Calculated properties

When polar orthorhombic (Pca21) HfO₂ ((111) film, biaxial strain ε = -1%, uniform switching, oxygen passing through the cation planes via the Pbcm structure) is calculated with r²SCAN+rVV10 (remark: this method missed its lab check; real films switch at far lower fields), the intrinsic Ec from the steepest slope of the path (forward) is 17.3 MV/cm and the intrinsic coercive field from max. dE/dP along the path, backward switching is 17.2 MV/cm.

When Mg and Nb co-doped wurtzite GaN (33.3% and 16.7% of cation sites, respectively) (zero pressure, single Ga₂₄Mg₁₆Nb₈N₄₈ SQS realization, uniform (no nucleation or domain walls) switching through the layered hexagonal structure) is calculated with LDA (remark: the same calculation in r2SCAN+rVV10 missed its lab check; real films switch at far lower fields), the intrinsic Ec from the steepest slope of the path (forward) is 10.2 MV/cm and the intrinsic coercive field from max. dE/dP along the path, backward switching is 12.9 MV/cm.

When polar orthorhombic (Pca21) HfO2 with Ba on 3.12% of the cation sites and compensating vacancies on 1.56% of the O sites ((001) film at +1% biaxial strain, one quasi-random Hf31BaO63 cell, uniform polarization reversal through the tetragonal structure) is calculated with r²SCAN+rVV10 (remark: this method missed its lab check; the tetragonal structure is no minimum here, so the path may pass by others; real films switch at far lower fields), the intrinsic Ec from the steepest slope of the path (forward) is 13.9 MV/cm and the intrinsic coercive field from max. dE/dP along the path, backward switching is 16.4 MV/cm.

When polar orthorhombic HfO₂ (space group 29) with a cation-site Ce fraction of 6.25% ((111) film, +1% biaxial strain, Hf₃₀Ce₂O₆₄ SQS cell, homogeneous polarization switching with polar and spacer layers interchanged) is calculated with PBEsol (remark: the same calculation in r2SCAN+rVV10 missed its lab check; another path to the same state is lower; real films switch at far lower fields), the intrinsic Ec from the steepest slope of the path (forward) is 14.6 MV/cm and the intrinsic coercive field from max. dE/dP along the path, backward switching is 14.6 MV/cm.

We ran r2SCAN on polar orthorhombic ZrO₂ (space group 29) with cation-site Ba at 3.12% and compensating O vacancies on 1.56% of the O sublattice ((001) film, +2% biaxial strain, Zr₃₁BaO₆₃ SQS cell, homogeneous polarization switching with polar and spacer layers interchanged) (remark: the same calculation in r2SCAN+rVV10 missed its lab check; real films switch at far lower fields) and found that its intrinsic Ec from the steepest slope of the path (forward) is 16.5 MV/cm and its intrinsic coercive field from max. dE/dP along the path, backward switching is 13.2 MV/cm.

We ran r²SCAN+rVV10 on Y- and Nb-codoped o-ZrO₂ (Pca2₁), Y at 12.5% and Nb at 12.5% of the cation sublattice (cell relaxed to zero stress, single Zr₂₄Y₄Nb₄O₆₄ SQS, all units switched together via the tetragonal structure) (remark: this method missed its lab check; real films switch at far lower fields) and found that its intrinsic Ec from the steepest slope of the path (forward) is 6.5 MV/cm and its intrinsic coercive field from max. dE/dP along the path, backward switching is 7.7 MV/cm.

We ran PBEsol on polar orthorhombic ZrO₂ (space group 29) with cation-site Gd at 6.25% and compensating O vacancies on 1.56% of the O sublattice ((111) film, +2% biaxial strain, Zr₃₀Gd₂O₆₃ SQS cell, homogeneous polarization switching with polar and spacer layers interchanged) (remark: the same calculation in r2SCAN+rVV10 missed its lab check; real films switch at far lower fields) and found that its intrinsic Ec from the steepest slope of the path (forward) is 3.1 MV/cm and its intrinsic coercive field from max. dE/dP along the path, backward switching is 4.1 MV/cm.

We ran r²SCAN+rVV10 on Al₀.₆₇Sc₀.₃₃N (wurtzite), B content 8.33% of cation sites ((0001) epitaxial film, biaxial strain of 0%, alloy modelled by one Al₂₈Sc₁₆B₄N₄₈ SQS, spatially uniform P reversal passing through hexagonal BN-like layers) (remark: this method missed its lab check; real films switch at far lower fields) and found that its intrinsic Ec from the steepest slope of the path (forward) is 24.2 MV/cm and its intrinsic coercive field from max. dE/dP along the path, backward switching is 29.3 MV/cm.

When Li and V co-doped wurtzite AlN (4.17% and 4.17% of cation sites, respectively) (zero pressure, single Al₄₄Li₂V₂N₄₈ SQS realization, uniform (no nucleation or domain walls) switching through the layered hexagonal structure) is calculated with r2SCAN (remark: the same calculation in r2SCAN+rVV10 missed its lab check; real films switch at far lower fields), the intrinsic Ec from the steepest slope of the path (forward) is 25.8 MV/cm and the intrinsic coercive field from max. dE/dP along the path, backward switching is 23.9 MV/cm.

We ran PBEsol on polar orthorhombic ZrO₂ (space group 29) with a cation-site Sn fraction of 3.12% (zero external stress, one special quasi-random Zr₃₁SnO₆₄ cell, domain-wall-free switching with interchange of the spacer and polar layers) (remark: the same calculation in r2SCAN+rVV10 missed its lab check; another path to the same state is lower; real films switch at far lower fields) and found that its intrinsic Ec from the steepest slope of the path (forward) is 15.1 MV/cm and its intrinsic coercive field from max. dE/dP along the path, backward switching is 15.1 MV/cm.

When AlN (wurtzite), In content 4.17% of cation sites (zero pressure, single Al₄₆In₂N₄₈ SQS realization, uniform (no nucleation or domain walls) switching through the layered hexagonal structure) is calculated with r2SCAN (remark: the same calculation in r2SCAN+rVV10 missed its lab check; real films switch at far lower fields), the intrinsic Ec from the steepest slope of the path (forward) is 33.8 MV/cm and the intrinsic coercive field from max. dE/dP along the path, backward switching is 33.8 MV/cm.

When Ga- and Nb-codoped o-HfO₂ (Pca2₁), Ga at 12.5% and Nb at 12.5% of the cation sublattice (cell relaxed to zero stress, single Hf₂₄Ga₄Nb₄O₆₄ SQS, all units switched together via the tetragonal structure) is calculated with r²SCAN+rVV10 (remark: this method missed its lab check; the tetragonal structure is distorted; real films switch at far lower fields), the intrinsic Ec from the steepest slope of the path (forward) is 5.9 MV/cm and the intrinsic coercive field from max. dE/dP along the path, backward switching is 23.1 MV/cm.

We ran r2SCAN on polar orthorhombic (Pca2_1) HfO₂, La on 6.25% of cation sites, Sc on 6.25% of cation sites, compensating O vacancies on 3.12% of O sites (zero external stress, one special quasi-random Hf₂₈La₂Sc₂O₆₂ cell, domain-wall-free switching with interchange of the spacer and polar layers) (remark: the same calculation in r2SCAN+rVV10 missed its lab check; real films switch at far lower fields) and found that its intrinsic Ec from the steepest slope of the path (forward) is 13.4 MV/cm and its intrinsic coercive field from max. dE/dP along the path, backward switching is 11.2 MV/cm.

We ran r²SCAN+rVV10 on polar orthorhombic (Pca21) ZrO2 with Ca on 3.12% of the cation sites and compensating vacancies on 1.56% of the O sites ((001) film at 0% biaxial strain, one quasi-random Zr31CaO63 cell, uniform polarization reversal through the tetragonal structure) (remark: this method missed its lab check; real films switch at far lower fields) and found that its intrinsic Ec from the steepest slope of the path (forward) is 8.0 MV/cm and its intrinsic coercive field from max. dE/dP along the path, backward switching is 5.8 MV/cm.

We ran PBEsol on Gd- and Nb-codoped o-HfO₂ (Pca2₁), Gd at 6.25% and Nb at 6.25% of the cation sublattice (cell relaxed to zero stress, single Hf₂₈Gd₂Nb₂O₆₄ SQS, all units switched together via the tetragonal structure) (remark: the same calculation in r2SCAN+rVV10 missed its lab check; probably an upper bound; real films switch at far lower fields) and found that its intrinsic Ec from the steepest slope of the path (forward) is 13.9 MV/cm and its intrinsic coercive field from max. dE/dP along the path, backward switching is 15.4 MV/cm.

When polar orthorhombic (Pca21) ZrO2 with Sc on 12.5% of the cation sites and Ta on 12.5% of the cation sites (stress-free, one quasi-random Zr24Sc4Ta4O64 cell, uniform polarization reversal with the polar and spacer layers swapping roles) is calculated with PBEsol (remark: the same calculation in r2SCAN+rVV10 missed its lab check; another path to the same state is lower; real films switch at far lower fields), the intrinsic Ec from the steepest slope of the path (forward) is 13.2 MV/cm and the intrinsic coercive field from max. dE/dP along the path, backward switching is 13.4 MV/cm.

When polar orthorhombic ZrO₂ (space group 29) with cation-site Sr at 3.12% and compensating O vacancies on 1.56% of the O sublattice (ε = +2% (biaxial), (111) film, Zr₃₁SrO₆₃ SQS supercell, uniform P reversal, oxygen moving across the cation planes via a Pbcm structure) is calculated with PBEsol (remark: the same calculation in r2SCAN+rVV10 missed its lab check; real films switch at far lower fields), the intrinsic Ec from the steepest slope of the path (forward) is 16.3 MV/cm and the intrinsic coercive field from max. dE/dP along the path, backward switching is 14.6 MV/cm.

We ran r²SCAN+rVV10 on Al₀.₇₅Sc₀.₂₅N (wurtzite), Y content 16.7% of cation sites ((0001) epitaxial film, biaxial strain of -1%, alloy modelled by one Al₂₈Sc₁₂Y₈N₄₈ SQS, spatially uniform P reversal passing through hexagonal BN-like layers) (remark: this method missed its lab check; real films switch at far lower fields) and found that its intrinsic Ec from the steepest slope of the path (forward) is 25.0 MV/cm and its intrinsic coercive field from max. dE/dP along the path, backward switching is 26.2 MV/cm.

When polar orthorhombic (Pca21) ZrO2 with Si on 6.25% of the cation sites ((001) film at -3% biaxial strain, one quasi-random Zr30Si2O64 cell, uniform polarization reversal with the polar and spacer layers swapping roles) is calculated with r²SCAN+rVV10 (remark: this method missed its lab check; real films switch at far lower fields), the intrinsic Ec from the steepest slope of the path (forward) is 15.0 MV/cm and the intrinsic coercive field from max. dE/dP along the path, backward switching is 15.0 MV/cm.

We ran LDA on polar orthorhombic ZrO₂ (space group 29) with a cation-site Sn fraction of 25% (stress-free, one Zr₂₄Sn₈O₆₄ SQS, homogeneous ferroelectric reversal, oxygen shifting across the cation planes via the Pbcm phase) (remark: the same calculation in r2SCAN+rVV10 missed its lab check; real films switch at far lower fields) and found that its intrinsic Ec from the steepest slope of the path (forward) is 13.8 MV/cm and its intrinsic coercive field from max. dE/dP along the path, backward switching is 13.7 MV/cm.

We ran r2SCAN on polar orthorhombic (Pca21) HfO2 with Sc on 6.25% of the cation sites and Nb on 6.25% of the cation sites (stress-free, one quasi-random Hf28Sc2Nb2O64 cell, uniform polarization reversal through the tetragonal structure) (remark: the same calculation in r2SCAN+rVV10 missed its lab check; real films switch at far lower fields) and found that its intrinsic Ec from the steepest slope of the path (forward) is 17.6 MV/cm and its intrinsic coercive field from max. dE/dP along the path, backward switching is 18.2 MV/cm.

We ran PBEsol on polar orthorhombic Hf₀.₅Zr₀.₅O₂ (space group 29) with cation-site La at 6.25% and compensating O vacancies on 1.56% of the O sublattice (ε = 0% (biaxial), (111) film, Hf₁₅Zr₁₅La₂O₆₃ SQS supercell, uniform P reversal, oxygen moving across the cation planes via a Pbcm structure) (remark: the same calculation in r2SCAN+rVV10 missed its lab check; real films switch at far lower fields) and found that its intrinsic Ec from the steepest slope of the path (forward) is 17.2 MV/cm and its intrinsic coercive field from max. dE/dP along the path, backward switching is 16.1 MV/cm.

We ran LDA on GaN (wurtzite), Y content 16.7% of cation sites ((0001) epitaxial film, biaxial strain of +2%, alloy modelled by one Ga₄₀Y₈N₄₈ SQS, spatially uniform P reversal passing through hexagonal BN-like layers) (remark: the same calculation in r2SCAN+rVV10 missed its lab check; real films switch at far lower fields) and found that its intrinsic Ec from the steepest slope of the path (forward) is 30.3 MV/cm and its intrinsic coercive field from max. dE/dP along the path, backward switching is 30.4 MV/cm.

When Al₀.₇₅Sc₀.₂₅N (wurtzite), Ga content 8.33% of cation sites ((0001) epitaxial film, biaxial strain of -2%, alloy modelled by one Al₃₂Sc₁₂Ga₄N₄₈ SQS, spatially uniform P reversal passing through hexagonal BN-like layers) is calculated with PBEsol (remark: the same calculation in r2SCAN+rVV10 missed its lab check; real films switch at far lower fields), the intrinsic Ec from the steepest slope of the path (forward) is 33.5 MV/cm and the intrinsic coercive field from max. dE/dP along the path, backward switching is 33.0 MV/cm.